Relaxed structures from a DFT study of these cases:
- cleavage on the (11-20) plane of SiC (P63mc); 4H polytype
- the (11-20) surface of SiC (P63mc); 4H polytype, cut between atomic planes 1.54 Å apart, with Si and C outermost on both sides

They can include metastable forms, forms that only their symmetry keeps from distorting, and reference structures, such as a clean host or a free molecule. Many lattices were held, and may come from another functional. Learned potentials proposed many of the starting structures, and made any amorphous part.

A slab (40 C and 40 Si atoms), relaxed in r2SCAN with the first 24 atoms held:
80
Lattice="5.3286 0 0 0 10.0734 0 0 0 27.9" pbc="T T F"
C 2.664 1.886 12.403
Si 0.888 2.517 12.403
C 0.888 4.412 12.403
Si 2.664 5.035 12.403
C 2.664 6.923 12.403
Si 4.44 7.554 12.403
C 4.44 9.448 12.403
Si 2.664 10.072 12.403
C 0 1.886 13.941
Si 3.552 2.517 13.941
C 3.552 4.412 13.941
Si 0 5.035 13.941
C 0 6.923 13.941
Si 1.776 7.554 13.941
C 1.776 9.448 13.941
Si 0 10.072 13.941
C 2.664 1.886 15.479
Si 0.888 2.517 15.479
C 0.888 4.412 15.479
Si 2.664 5.035 15.479
C 2.664 6.923 15.479
Si 4.44 7.554 15.479
C 4.44 9.448 15.479
Si 2.664 10.072 15.479
C 2.718 1.757 6.193
C 1.047 4.409 6.334
Si 1.171 2.638 6.416
Si 2.813 10.053 6.4
C 4.294 8.979 6.482
Si 2.52 5.476 6.582
C 4.469 7.658 6.713
C 0.017 1.86 7.698
Si 3.577 2.528 7.65
Si 0.005 5.053 7.717
C 1.756 9.338 7.74
C 3.584 4.451 7.769
C 5.231 6.963 7.759
Si 1.754 7.422 7.809
Si 0.002 10.017 7.775
C 2.684 1.895 9.272
Si 0.899 2.523 9.295
C 0.884 4.428 9.314
Si 2.675 5.02 9.344
C 4.441 9.453 9.34
Si 2.664 10.07 9.311
C 2.656 6.911 9.378
Si 4.413 7.567 9.365
C 0.007 1.89 10.845
Si 3.552 2.508 10.845
Si 0 0.007 10.868
C 3.557 4.398 10.873
Si 0.002 5.027 10.86
C 5.324 6.918 10.872
Si 1.766 7.556 10.88
C 1.774 9.452 10.854
Si 0.004 0.011 17.019
C 0.001 1.902 17.037
Si 3.544 2.521 17.018
C 3.532 4.414 17.018
Si 5.315 5.02 17.014
C 0.016 6.908 17.014
Si 1.785 7.565 17.012
C 1.777 9.454 16.997
C 2.689 6.897 18.548
Si 4.451 7.565 18.515
C 4.419 9.427 18.528
Si 2.662 0.004 18.564
C 2.627 1.886 18.58
C 0.878 4.41 18.616
Si 2.649 5.022 18.597
Si 0.843 2.478 18.683
Si 3.731 2.608 19.879
Si 5.128 5.151 19.917
C 1.688 9.399 19.927
Si 1.793 7.647 20.015
C 3.561 4.36 20.057
Si 5.315 10.049 20.136
C 5.272 1.804 20.162
C 0.015 6.954 20.182
Si 4.16 8.052 21.31

A slab (40 C and 40 Si atoms), relaxed in r2SCAN with the first 24 atoms held:
80
Lattice="5.3286 0 0 0 10.0734 0 0 0 27.9" pbc="T T F"
C 2.664 1.886 12.403
Si 0.888 2.517 12.403
C 0.888 4.412 12.403
Si 2.664 5.035 12.403
C 2.664 6.923 12.403
Si 4.44 7.554 12.403
C 4.44 9.448 12.403
Si 2.664 10.072 12.403
C 0 1.886 13.941
Si 3.552 2.517 13.941
C 3.552 4.412 13.941
Si 0 5.035 13.941
C 0 6.923 13.941
Si 1.776 7.554 13.941
C 1.776 9.448 13.941
Si 0 10.072 13.941
C 2.664 1.886 15.479
Si 0.888 2.517 15.479
C 0.888 4.412 15.479
Si 2.664 5.035 15.479
C 2.664 6.923 15.479
Si 4.44 7.554 15.479
C 4.44 9.448 15.479
Si 2.664 10.072 15.479
C 2.665 1.84 6.241
Si 1.018 2.534 6.242
C 4.339 9.306 6.348
Si 2.823 0.118 6.472
C 1.209 4.419 6.493
Si 4.077 7.548 6.471
C 2.431 4.609 6.872
C 0.009 1.896 7.743
Si 3.565 2.448 7.698
C 3.527 4.42 7.721
C 0.03 6.911 7.748
Si 5.309 10.051 7.724
Si 0.009 5.072 7.767
Si 1.835 7.557 7.761
C 1.733 9.431 7.766
Si 2.667 0.003 9.325
C 2.677 1.899 9.303
Si 0.888 2.508 9.306
C 0.852 4.409 9.328
C 2.681 6.913 9.331
Si 4.47 7.564 9.322
C 4.445 9.455 9.322
Si 2.635 5.043 9.366
C 0.004 1.885 10.855
Si 3.554 2.508 10.856
C 3.548 4.404 10.865
Si 5.322 5.035 10.874
C 0.007 6.922 10.863
Si 1.781 7.554 10.866
C 1.776 9.447 10.856
Si 5.326 10.072 10.861
C 0.007 1.888 17.017
Si 3.56 2.509 17.007
C 3.553 4.403 17.016
Si 5.327 5.049 17.017
C 0.001 6.932 17.011
Si 1.778 7.566 17.023
C 1.794 9.459 17.02
Si 0.013 10.072 17.014
C 0.865 4.404 18.548
Si 2.64 5.051 18.52
C 2.634 1.88 18.578
Si 0.871 2.536 18.601
C 2.686 6.927 18.556
Si 4.467 7.536 18.61
C 4.438 9.433 18.579
Si 2.673 10.052 18.623
Si 0.185 0.117 19.881
Si 3.697 2.621 19.873
Si 1.669 7.601 20.047
C 5.288 1.888 20.087
Si 5.326 5.122 20.123
C 5.321 6.917 20.102
C 1.761 9.406 20.076
C 3.506 4.427 20.168
Si 2.176 5.413 21.202

A slab (40 C and 40 Si atoms, net moment 2 μB), relaxed in r2SCAN with the first 24 atoms held:
80
Lattice="5.3286 0 0 0 10.0734 0 0 0 27.9" pbc="T T F"
C 2.664 1.886 12.403
Si 0.888 2.517 12.403
C 0.888 4.412 12.403
Si 2.664 5.035 12.403
C 2.664 6.923 12.403
Si 4.44 7.554 12.403
C 4.44 9.448 12.403
Si 2.664 10.072 12.403
C 0 1.886 13.941
Si 3.552 2.517 13.941
C 3.552 4.412 13.941
Si 0 5.035 13.941
C 0 6.923 13.941
Si 1.776 7.554 13.941
C 1.776 9.448 13.941
Si 0 10.072 13.941
C 2.664 1.886 15.479
Si 0.888 2.517 15.479
C 0.888 4.412 15.479
Si 2.664 5.035 15.479
C 2.664 6.923 15.479
Si 4.44 7.554 15.479
C 4.44 9.448 15.479
Si 2.664 10.072 15.479
C 2.674 1.85 6.23
Si 1.016 2.508 6.264
C 4.352 9.327 6.319
Si 4.086 7.552 6.441
Si 2.836 0.123 6.463
C 1.217 4.408 6.503
C 2.439 4.588 6.869
Si 3.556 2.433 7.702
C 3.531 4.415 7.707
C 0.027 6.918 7.745
Si 1.858 7.567 7.732
Si 5.306 10.041 7.717
C 0.003 1.89 7.75
Si 0.012 5.087 7.768
C 1.738 9.443 7.763
Si 2.666 0 9.322
C 2.674 1.899 9.31
Si 0.885 2.503 9.311
C 0.85 4.409 9.325
C 2.679 6.915 9.329
Si 4.47 7.561 9.32
C 4.446 9.452 9.323
Si 2.628 5.049 9.371
C 0.003 1.884 10.858
Si 3.553 2.506 10.858
C 3.549 4.403 10.86
Si 5.323 5.038 10.874
C 0.008 6.922 10.864
Si 1.783 7.555 10.864
C 1.776 9.448 10.857
Si 5.326 10.069 10.86
C 0.007 1.888 17.017
Si 3.56 2.509 17.007
C 3.553 4.403 17.015
Si 5.327 5.049 17.017
C 0.001 6.932 17.011
Si 1.778 7.566 17.023
C 1.794 9.459 17.02
Si 0.013 10.072 17.013
C 0.865 4.403 18.548
Si 2.64 5.051 18.52
C 2.634 1.88 18.578
Si 0.871 2.536 18.601
C 2.686 6.926 18.556
Si 4.467 7.536 18.61
C 4.438 9.433 18.579
Si 2.673 10.052 18.623
Si 0.186 0.117 19.88
Si 3.697 2.621 19.872
Si 1.669 7.601 20.047
C 5.288 1.888 20.087
Si 5.326 5.122 20.122
C 5.322 6.916 20.102
C 1.761 9.405 20.076
C 3.506 4.427 20.167
Si 2.176 5.413 21.202

A slab (40 C and 40 Si atoms), relaxed in r2SCAN with the first 16 atoms held:
80
Lattice="5.3286 0 0 0 10.0734 0 0 0 26.3" pbc="T T F"
C 2.664 1.886 12.403
Si 0.888 2.517 12.403
C 0.888 4.412 12.403
Si 2.664 5.035 12.403
C 2.664 6.923 12.403
Si 4.44 7.554 12.403
C 4.44 9.448 12.403
Si 2.664 10.072 12.403
C 0 1.886 13.941
Si 3.552 2.517 13.941
C 3.552 4.412 13.941
Si 0 5.035 13.941
C 0 6.923 13.941
Si 1.776 7.554 13.941
C 1.776 9.448 13.941
Si 0 10.072 13.941
C 2.658 1.845 6.221
C 2.671 6.882 6.221
C 0.921 4.337 6.318
C 4.408 9.374 6.318
Si 2.837 0.108 6.456
Si 1.081 2.606 6.501
Si 2.491 5.145 6.456
Si 4.248 7.643 6.501
Si 3.548 2.505 7.712
Si 1.78 7.542 7.712
C 5.309 1.859 7.776
C 3.563 4.389 7.76
Si 5.32 5.017 7.752
C 0.019 6.896 7.776
C 1.766 9.426 7.76
Si 0.009 10.053 7.752
Si 2.676 0.001 9.332
C 2.671 1.89 9.312
Si 0.889 2.517 9.337
C 0.875 4.411 9.332
Si 2.653 5.038 9.332
C 2.658 6.927 9.312
Si 4.439 7.554 9.337
C 4.454 9.448 9.332
C 5.326 1.883 10.866
Si 3.549 2.514 10.856
C 3.552 4.41 10.86
Si 5.328 5.033 10.865
C 0.003 6.92 10.866
Si 1.78 7.551 10.856
C 1.777 9.446 10.86
Si 0.001 10.069 10.865
C 2.661 1.883 15.478
Si 0.885 2.514 15.488
C 0.887 4.41 15.484
Si 2.664 5.033 15.479
C 2.667 6.92 15.478
Si 4.444 7.551 15.488
C 4.441 9.446 15.484
Si 2.665 10.069 15.479
Si 0.012 0.001 17.012
C 0.006 1.89 17.032
Si 3.553 2.517 17.007
C 3.539 4.411 17.013
Si 5.317 5.038 17.012
C 5.322 6.927 17.032
Si 1.775 7.554 17.007
C 1.789 9.448 17.013
C 2.645 1.859 18.568
Si 0.884 2.505 18.632
C 0.899 4.389 18.584
Si 2.655 5.017 18.592
C 2.683 6.896 18.568
Si 4.445 7.542 18.632
C 4.43 9.426 18.584
Si 2.673 10.053 18.592
Si 3.745 2.606 19.843
Si 1.583 7.643 19.843
Si 0.173 0.108 19.888
Si 5.155 5.145 19.888
C 3.585 4.337 20.026
C 1.743 9.374 20.026
C 5.322 1.845 20.124
C 0.006 6.882 20.124
